Simulation summary

Interstitial Cl in W (Pm-3n) (under 1 bar each of HCl and H2, if no compound forms) was studied in r2SCAN (remark: not checked against measurements), where its log10 of the solubility in Cl atoms per host atom (100 °C) equals -104.8, its log10 of the solubility in Cl atoms per host atom (400 °C) equals -60.6 and its log10 of the solubility in Cl atoms per host atom (800 °C) equals -40.0.

Within LAK on r2SCAN geometries, an O atom (bonded to 2 In and 1 Ga; 2.90 Å from the defect) at interstitial H (charge -1; as H on metal; nearest metals Zn at 1.7 Å, Zn at 1.8 Å, In at 3.0 Å, Ga at 3.0 Å and In at 3.2 Å) in amorphous In-Ga-Zn-O (In:Ga:Zn = 2:1:2) (remark: such values missed their lab check; a learned potential made the glass; usually not the lowest form at this charge) is found to have a quadrupole coupling C_Q of ¹⁷O of 4.43 MHz.

Hᵢ in sphalerite-type cadmium telluride (total magnetic moment 1 μB for q = 0 and 0 μB for q = -1) was studied in HSE06 (remark: one charge is never the lowest (negative U); one vibration describes it poorly; from an extrapolated curve; such values missed their lab check), where its Huang Rhys factor (charge -1, from the geometry of charge 0) equals 100.

Within r2SCAN on r2SCAN+rVV10 geometries, a Hf atom (in a molecule with no bond to the surface; bonded to O and 11 C) of intact adsorbed Hf(MeCp)2Me(OMe) on hydroxylated α-Al2O3(0001), with 15.3 bridging OH per nm² (coverage 0.73 per nm²) is found to have a Bader charge of Hf (ground state) of 2.20 e, a Bader charge of Hf (with the core hole, counting its charge) of 2.11 e and an adsorbate's gain of Bader electrons with the core hole (which overstates the charge transfer) of 0.06.